Within MACE-MPA-0 (machine-learned potential), the (110) surface of WMo2Cr in F-43m (8.7 Å film) is found to have a surface energy per unit area of 2.85 J m⁻². Ti substituting for Mn (site 1 of 2) in Mn$_{3}$FeS$_{6}$ in R$\bar{3}$ (on 1 of 9 sublattice sites) was studied in PBEsol, where its density of states within about 0.4 eV of the Fermi energy equals 0.545 states/eV per atom, its spin polarisation near the Fermi level equals -21.85 %, its net spin magnetisation per cell equals 18.79 μ_B and its highest spin moment of any atom equals 2.333 μ_B. RbKNa2Se2 in P4mm was studied in rSCAN (remark: doubtful), where its orientationally averaged effective hole mass (harmonic average) equals 1.325 m_0. Within PBEsol, La$_{3}$PAs$_{2}$ in Immm is found to have a minimum optical phonon frequency ω$_{min}$ at the Γ point (imaginary modes negative) of 95.18 cm⁻¹. NbW$_{4}$Mo in C2/m was studied in r2SCAN, where its lattice parameter along the a axis equals 9.549 Å, its lattice constant b equals 4.507 Å, its unit cell dimension c equals 5.505 Å, its volumetric mass density equals 15.85 g/cm3, its average nearest-neighbor distance equals 2.747 Å and its lattice parameter β (conventional cell) equals 125.2 degrees. Within PBEsol, the (100) surface of BaGaSbF in P4/nmm (9.6 Å film) is found to have a surface energy per unit area of 0.38 J m⁻². vanadyl molybdate (VMoO$_{5}$) in P4/n was studied in PBEsol+DMFT, where its largest paramagnetic-state d-shell local moment at long times equals 0.946 μ_B and its instantaneous d-shell moment (maximum over sites) equals 1.611 μ_B. ordered CoSeBr$_{0.5}$Cl$_{0.5}$ in P$\bar{1}$ was studied in SCAN+rVV10 (remark: doubtful), where its CBM effective mass equals 0.72 m_0. Within r2SCAN, NbRu$_{2}$Al (110) in P4/mmm (film 6.5 angstroms in thickness) is found to have an average nearest-neighbor distance of 2.598 Å, a z$_{max}$ − z$_{min}$ of the slab's atomic positions of 4.501 Å and a minimum interatomic distance of 2.517 Å. Within r²SCAN+rVV10, Nb substituting for Mo in a sheet of ZnMoF$_{6}$ (on 1 of 4 sublattice sites) is found to have a net spin magnetisation per cell of 7 μ_B and a highest spin moment of any atom of 1.576 μ_B. A 2D form of HfP$_{2}$O$_{6}$F$_{2}$ in P$\bar{3}$m1 (2 ML) was studied in LDA, where its calculated E$_{gap}$ equals 4.81 eV. Within MACE-MPA-0 (machine-learned potential), Nb substituting for Sc in ScZrRuIn in P4mm (on 1 of 8 sublattice sites) is found to have a substitution energy E$_{sub}$ of 1.12 eV.